First-principles data

- InGaAs2 (space group P-4m2), neutral Ga vacancy, 32-atom cell, from the pure elements: r2SCAN E_f 3.6 eV
- SrCo2Sb2 (space group I4/mmm, no. 139), (101) surface plane, 12.0 Å thick film: PBEsol electronic density of states near the Fermi level (within about 0.2 eV) 0.826 states/eV per atom, spin polarization P close to the Fermi level -4.00 %, maximum atom-resolved spin moment 0.643 Bohr magnetons